Simulation summary

* Ge, B<sub>i</sub> defect, charge state -1: GGA-PBEsol (remark: rough, as its electronic state depends on the k-points; the host's gap nearly or wholly closes in this functional; sensitive to a small gap between the defect's levels) B–Ge stretching force constant for the nearest Ge atom 8.8 eV/Å², bond-stretching force constant between boron and its 2nd closest germanium atom 7.6 eV/Å², radial force constant per pair for the 3rd to 4th shortest B–Ge distances 4.9 eV/Å²